Calculated properties

CsTlRuBr<sub>6</sub> [P312] was studied in r2SCAN+rVV10, where its minimum ruthenium–bromine bond distance d<sub>min</sub> equals 2.50 Å, its minimum thallium–bromine bond distance d<sub>min</sub> equals 2.86 Å and its minimum cesium–bromine bond distance d<sub>min</sub> equals 3.55 Å.
Within r²SCAN, NbZn<sub>7</sub> [Fm-3m] is found to have a ΔE<sub>f</sub> of -0.04 eV per atom.